BEEF-vdW on rescaled rev-vdW-DF2 geometries predicts that Rh replacing one Si atom at a depth of 3.5 Å in Ni-terminated δ-Ni<sub>2</sub>Si(100) (axes b < a < c) (remark: the same calculation in rev-vdW-DF2 missed its lab check on pure metals; the clean slab may be magnetic) has a substitution energy (Rh taken from solid Rh, Si returned to solid Si) of 2.43 eV.
r2SCAN+rVV10 gives the band of the bend of OH bonded to three La (the lower in wavenumber of 2 such; 5 modes per cell) at the reacting site after the step O-H* + MoO2Cl2 → O-MoO2Cl* + HCl on hydroxylated hexagonal La2O3(0001), with 10.0 OH per nm² (1.2 nm² cell) (remark: not checked against measurements; one of several forms of this termination; the product may have lower forms) an infrared intensity (per cell, field normal to the surface) of 8.9 km/mol.
rev-vdW-DF2 predicts that CH<sub>3</sub>CH<sub>2</sub>I coadsorbed with EtCp on Rh(111) (EtCp preadsorbed at 1.9 nm⁻²) (1.57 nm² cell) has a shortest bond from adsorbate I to surface Rh of 2.67 Å, a longest C-H bond length within the adsorbate of 1.11 Å, a C-C bond length within the adsorbate of 1.50 Å and a C-I bond length within the adsorbate of 2.29 Å.
rev-vdW-DF2 gives an ordered monolayer of the phosphonic acid C7H9O3P (R-PO(OH)2 → RPO3H* + ½ H2, R = benzyl) on bare NiAl(110) (3.46 molecules per nm², 2 per cell) a mean number of bonds to the surface of 2 per molecule and a mean bond length from the molecule's O to the surface's Al of 1.90 Å.
r2SCAN+rVV10 predicts that the reaction O-H* + Al2Me6 → O-Al2Me5* + CH4 (first ligand exchange) on (101) face of α-cristobalite (SiO<sub>2</sub>) bearing 4.9 single silanols (≡Si–OH) per square nanometre (1.63 nm² cell) has a highest occupied level of the slab (before the step, relative to vacuum) of -8.31 eV, a lowest unoccupied level of the slab (before the step, relative to vacuum) of -1.60 eV, a highest occupied level of the slab (after the step, with any gaseous product gone, relative to vacuum) of -6.22 eV and a lowest unoccupied level of the slab (after the step, with any gaseous product gone, relative to vacuum) of -1.53 eV.
harmonic transition-state theory on rev-vdW-DF2 gives the reaction CHCCCHO* + O* → CHCCCO* + OH* on Ir(100) (remark: this method missed its lab check on barriers) a log10 of the forward rate constant in s⁻¹ (200 °C, per site at unit coverages) of 3.2, a log10 of the forward rate constant in s⁻¹ (300 °C, per site at unit coverages) of 5.1, a log10 of the forward rate constant in s⁻¹ (400 °C, per site at unit coverages) of 6.4 and a log10 of the backward rate constant in s⁻¹ (300 °C, per site at unit coverages) of 2.4.
optB88-vdW//rev-vdW-DF2 predicts that the reaction H2O* + I* → HI* + OH* on Si-terminated HfSi(210) (axes b < c < a) (remark: the same calculation in rev-vdW-DF2 missed its lab check; a lower minimum lies just before the saddle) has an activation barrier from the separately adsorbed reactants of 0.96 eV.
PBEsol gives interstitial tin diffusion in quartz-type GeO<sub>2</sub> (path: the lowest for long-range travel along one line, charge +4) (remark: depends on the cell's size; a rival form or path lies close; not checked against measurements) a lowest principal value of the saddle's elastic dipole less the ground state's orientation average (positive if it expands the crystal) of -4.3 eV, a middle principal value of the saddle's elastic dipole less the ground state's orientation average (positive if it expands the crystal) of 2.4 eV and a highest principal value of the saddle's elastic dipole less the ground state's orientation average (positive if it expands the crystal) of 4.1 eV.
DD-PBE0 on HSE06 geometries predicts that a Lu<sub>Hf</sub> center in o-HfO<sub>2</sub> in #29 (charge 0, spin 1/2, about C1 symmetry, nucleus: Hf with 7 O at 2.05 to 2.20 Å, 3.17 Å from the atom with the most spin) (remark: a lower, rearranged state exists; the defect's images may have set the spin's place; the electron may be partly the host's own; the isotropic part lacks core polarization) has an isotropic ¹⁷⁷Hf hyperfine coupling a of -7.75 MHz and an axial ¹⁷⁷Hf hyperfine coupling b (A∥ = a + 2b) of -0.25 MHz.
HSE06 gives an As<sub>i</sub> center in ZrO<sub>2</sub> in #29 (remark: the guest may have taken a host atom's site; this charge state isn't settled) a distance from the As atom to its nearest neighbour, Zr (charge -5) of 2.48 Å.
r2SCAN predicts that Nb at the fcc Cu Σ5 (310)[001] symmetric tilt GB (substituting for Cu 3.3 Å from the boundary plane, one solute atom per 0.81 nm²) (remark: this method missed its lab check) has a segregation energy from a substitutional site in bulk Cu (negative if bound) of -0.18 eV.
optB88-vdW//rev-vdW-DF2 predicts that Al(CH3)2Cl adsorbed on Al/Sc-terminated Al3Sc(111) precovered with 2.5 (MeCp) per nm² (2.03 nm² cell) (remark: the same calculation in rev-vdW-DF2 missed its lab check on clean surfaces; the surface itself rearranges; the layer rearranges into a higher form than its reference, and a lower one may exist; an adsorbed state may be short-lived; may include a further rebuilding of the surface; the clean surface's cell may differ in width) has a change in adsorption energy from the clean surface (positive if weaker) of 0.48 eV.
PBEsol on HSE06 geometries predicts that a defect pair of a substitutional vanadium impurity at the silicon site and a native carbon interstitial in 4H-SiC in #186 (4H polytype, charge +1, spin 1, on the quasi-cubic site of Si, about C3v symmetry, nucleus: Si with 4 C at 1.86 to 1.92 Å, 3.93 Å from the atom with the most spin, mean of 3 alike) (remark: the ground state is unsure) has a net spin on the atom (in its Voronoi cell) of 0.025 electrons.
r2SCAN+rVV10//rev-vdW-DF2 gives the reaction HI* + O* → OH* + I* on Si-terminated ZrSi2(021) (axes c < a < b) (remark: the same calculation in rev-vdW-DF2 missed its lab check) an activation barrier from the separately adsorbed reactants of 0.25 eV.
HSE06 on r2SCAN geometries gives a Ga atom (bonded to 4 O; to 5 O without the defect; 2.47 Å from the defect) at an O vacancy holding one H (charge +1; as H on metal; the missing O was bonded to 1 In and 3 Ga; nearest metals Ga at 1.9 Å, Ga at 2.1 Å, Ga at 2.5 Å, In at 2.5 Å and Ga at 3.2 Å) in amorphous oxide with a metal composition of In:Ga:Zn = 1:4:1 (remark: such values missed their lab check; a learned potential made the glass) a quadrupole coupling C_Q of ⁷¹Ga of 17.8 MHz.
r2SCAN ΔSCF on r2SCAN+rVV10 geometries predicts that a C atom (bonded to 3 H and Al; one of 2 alike) of intact adsorbed AlMe2(OiPr) on β-Si<sub>3</sub>N<sub>4</sub>(0001) surface with 6.0 F and 6.0 NH per nm² (coverage 0.67 per nm²) (remark: not checked against measurements; at best metastable, as a reacted form is lower) has a core-level C 1s binding-energy shift (relative to C bonded to 3 H and Al in gaseous AlMe2(OiPr)) of -1.20 eV, an initial-state part of the C 1s shift (relative to C bonded to 3 H and Al in gaseous AlMe2(OiPr)) of -0.37 eV and a final-state (screening) part of the C 1s shift (relative to C bonded to 3 H and Al in gaseous AlMe2(OiPr)) of -0.83 eV.